Simulation summary

Q: What does r2SCAN with hybrid band edges give for amorphous Al0.5B0.5O0.91N0.39 on GaN (remark: a learned potential made the glass)?
A: The hole injection barrier is 0.308 eV.

Q: What does r2SCAN+rVV10 give for cubic Cs(110) on hexagonal LaBr3(10-10)?
A: The shortest film–substrate distance is 3.44 Å and the interface dipole is -1.66 eV.

Q: What does r2SCAN+rVV10 give for Im-3m Li(110) on Fm-3m YB12(110), fit 2?
A: The work of separation (WoS) is 2.78 J/m^2, the shortest film–substrate distance is 2.15 Å and the contact potential is -2.07 eV.

Q: What does r2SCAN+rVV10 give for hexagonal AlN(10-10) on tetragonal CuAlS2(101)?
A: The shortest film–substrate distance is 1.88 Å.

Q: What does r2SCAN+rVV10 with HSE06 band edges give for the monoclinic HfS3(001)/cubic AlSb(110) heterojunction?
A: The E_v(HfS3) - E_v(AlSb) is -0.733 eV and the E_c(HfS3) - E_c(AlSb) is -0.349 eV.

Task: estimate the r2SCAN with HSE06 band edges result for Zn on a GaSb(001) substrate (remark: this method failed a lab check: a barrier's change between two contacts on one III–V crystal; this method failed a lab check: a barrier's change between two nitrides or other such compounds on Si or Ge).
Answer: n-SBH 0.432 eV and p-SBH 0.106 eV

Task: estimate the r2SCAN+rVV10 with HSE06 band edges result for I4/mmm Rb2HgO2(001) on Fd-3m Ge(110), fit 3.
Answer: E_v(Rb2HgO2) - E_v(Ge) -0.830 eV and E_c(Rb2HgO2) - E_c(Ge) 1.89 eV

Task: estimate the r2SCAN+rVV10 with HSE06 band edges result for the hexagonal V2AlC(0001)/orthorhombic Ca2SiO4(010) interface (remark: this method failed a lab check: a barrier's change between two metals on one substrate).
Answer: n-SBH 0.873 eV and p-SBH 5.06 eV

Q: What does r2SCAN+rVV10 give for tetragonal Mo2N(101) on TiSi2(010) [Cmcm]?
A: The work of separation (WoS) is 4.60 J/m^2, the shortest film–substrate distance is 2.33 Å and the contact potential is -1.52 eV.

Task: estimate the r2SCAN+rVV10 result for orthorhombic Ca2Si(100) on hexagonal MoSe2(0001).
Answer: work of separation (WoS) 0.673 J/m^2, shortest film–substrate distance 2.88 Å and interface dipole -1.81 eV

Task: estimate the r2SCAN+rVV10 result for monoclinic Cs2GeO2Se [#11].
Answer: shear modulus μ 7 GPa and Young's modulus 19 GPa

Task: estimate the r2SCAN+rVV10 with HSE06 band edges result for monolayer GaTe on Rh(110) (remark: the sheet didn't stay whole; this method failed a lab check: a barrier's change between two contacts, against spectra).
Answer: n-SBH 0.851 eV and p-SBH 1.27 eV

Q: What does r2SCAN+rVV10 give for hexagonal LiPd(10-11) on trigonal CaSb2O6(11-20)?
A: The shortest film–substrate distance is 1.73 Å and the interface dipole is -2.29 eV.

Task: estimate the r2SCAN+rVV10 result for rhombohedral RbSmSe2(10-14) on tetragonal BaTiO3(100).
Answer: work of separation (WoS) 0.792 J/m^2, shortest film–substrate distance 2.28 Å and interface dipole -0.258 eV

Task: estimate the r2SCAN+rVV10 result for cubic HfO2(110) on cubic BeSe(110).
Answer: work of separation (WoS) 1.82 J/m^2, shortest film–substrate distance 1.59 Å and interface dipole -2.21 eV

Q: What does r2SCAN+rVV10 give for the Ru(10-10)–single-layer ZrS2 interface (remark: the sheet didn't stay whole)?
A: The unrelaxed work of adhesion is 2.48 J/m^2, the equilibrium interlayer distance d_eq is 1.60 Å, the WF of the contact is 4.84 eV and the vacuum level shift on adding the 2D layer is 0.493 eV.